{"formula": "M'-YTaO4", "sg": "P2/c", "case": "-0.5% biaxial strain in the (010) plane", "xc": "HSE06+BSE", "binding energy of the lowest direct exciton [eV]": 1.137, "energy of the lowest bright exciton [eV]": 5.466, "refractive index at 589 nm with excitons": 2.186}